First-principles data

HSE06 + spin-orbit coupling predicts that BaTaO2N [P4/mmm] has an intrinsic carrier density at 900 K of 1.2e+16 per cm³. HSE06 + spin-orbit coupling gives ZrNb3O6 [R-3] a σ_a/τ (undoped, 900 K) of 6.6e-05 ×10¹⁸ per Ω m s and an intrinsic c-axis conductivity per unit relaxation time (σ_c/τ) at T = 900 K of 3.1e-05 ×10¹⁸ per Ω m s. r²SCAN+rVV10 predicts that Mg2P2Se6 [R-3] (at 600 K) has a κ-weighted median phonon group velocity for transport along the least conductive direction of 1.5 km s⁻¹ and a median τ_ph (heat carriers, lowest-κ direction) of 23 ps. r²SCAN + spin-orbit coupling predicts that free holes in Ba3Si4P6 [P21/m] (remark: The undoped crystal's own electrons and holes change the coefficient by 10 μV/K or more up to 10¹⁹ per cm³ at 900 K, and the second set's often at heavier doping and lower temperature too. Those values hang on the gap, and on giving electrons and holes the same relaxation time. r2SCAN usually makes a gap too narrow. HSE06 gives these bands a gap of 1.08 eV) has a thermopower S with 1e+18 carriers/cm³ at 600 K of 534 μV K⁻¹, a thermopower S with 1e+19 carriers/cm³ at 600 K of 347 μV K⁻¹, a thermopower S with 1e+20 carriers/cm³ at 600 K of 180 μV K⁻¹ and a thermopower S with 1e+21 carriers/cm³ at 600 K of 74 μV K⁻¹. r²SCAN + spin-orbit coupling gives free holes in Li2PtF6 [P42/mnm] (remark: The holes are so heavy that they may hop rather than move in bands, which the calculation assumes) a thermopower S with 1e+18 carriers/cm³ at 900 K of 859 μV K⁻¹, a thermopower S with 1e+19 carriers/cm³ at 900 K of 661 μV K⁻¹, a thermopower S with 1e+20 carriers/cm³ at 900 K of 462 μV K⁻¹ and a thermopower S with 1e+21 carriers/cm³ at 900 K of 260 μV K⁻¹. r²SCAN predicts that Zr3O3N2 [Cm] has a largest linear electro-optic coefficient of 3.66 pm/V, a maximum electro-optic figure of merit n³r of 47.0 pm/V and a maximum electro-optic figure of merit n³r/ε (ε along the field) of 2.77 pm/V. r²SCAN+rVV10 gives MgMn3Se4 [Pmn21] (at 300 K) an ω at 50% κ_ph accumulation (100 nm grains) of 46 cm⁻¹ and an ω at 90% κ_ph accumulation (100 nm grains) of 103 cm⁻¹. r²SCAN+U predicts that Rb2Ni(SO4)2·6H2O [P21/c] has an average phonon frequency of the Rb atoms of 74 cm⁻¹, an average phonon frequency of the Ni atoms of 213 cm⁻¹, an average phonon frequency of the H atoms of 1713 cm⁻¹, an average phonon frequency of the S atoms of 672 cm⁻¹ and an average phonon frequency of the O atoms of 457 cm⁻¹. r²SCAN gives Hf3AlN [Cmcm] a root-mean-square displacement of Hf along one axis at 298 K of 0.059 Å, a root-mean-square displacement of Al along one axis at 298 K of 0.071 Å and a root-mean-square displacement of N along one axis at 298 K of 0.065 Å. r²SCAN gives Mg8Rh4B [Fd-3m] a phonon cutoff frequency of 556 cm⁻¹, a centroid of the phonon DOS of 212 cm⁻¹, a Debye temperature Θ_D based on the mean phonon frequency ⟨ω⟩ of 407 K, a largest phonon band gap of 231 cm⁻¹, an energy of zero-point lattice vibrations of 39.4 meV/atom and a specific isochoric heat capacity c_v at T = 298 K of 0.473 J/(g K). r²SCAN + spin-orbit coupling predicts that free carriers (electrons) in Cu2CdSnTe2Se2 [Fmm2] (remark: The undoped crystal's own electrons and holes change the coefficient by 10 μV/K or more up to 10¹⁹ per cm³ at 300 K, up to 10¹⁹ at 600 K and up to 10²⁰ at 900 K, and the second set's often at heavier doping and lower temperature too. Those values hang on the overlap, and on giving electrons and holes the same relaxation time. r2SCAN can close a real gap. HSE06 gives these bands a gap of 0.39 eV) has a thermopower S with 1e+18 carriers/cm³ at room temperature of -24 μV K⁻¹, a thermopower S with 1e+19 carriers/cm³ at room temperature of -73 μV K⁻¹ and a thermopower S with 1e+20 carriers/cm³ at room temperature of -43 μV K⁻¹. HSE06 + spin-orbit coupling predicts that free carriers (electrons) in BaSrMgAsP [Cmc21] has a thermopower S with 1e+18 carriers/cm³ at 900 K of -545 μV K⁻¹, a thermopower S with 1e+19 carriers/cm³ at 900 K of -349 μV K⁻¹, a thermopower S with 1e+20 carriers/cm³ at 900 K of -172 μV K⁻¹ and a thermopower S with 1e+21 carriers/cm³ at 900 K of -88 μV K⁻¹.